Computed values

r2SCAN+rVV10 with HSE06 band edges predicts that a Co2MnSi (110) (Fm-3m)/Sr2Ta2O7 (010) (Cmcm) stack (remark: this method failed a lab check: a barrier's change between two metals on one substrate) has an electron barrier of 0.348 eV and a hole barrier of 4.01 eV.